Simulation summary

formula	symmetry	system	theory	remark	result
ordered Hg0.5Mg0.5Se0.5Te0.5	P4/mmm, No. 123	-	PET-OMat-S (machine-learned potential)	-	average volume per atom 25.7 A^3/atom
O6Si2Zr	C222, No. 21	external pressure of 3 GPa	r²SCAN	doubtful	mh* (harmonic average over directions) 1.821 m₀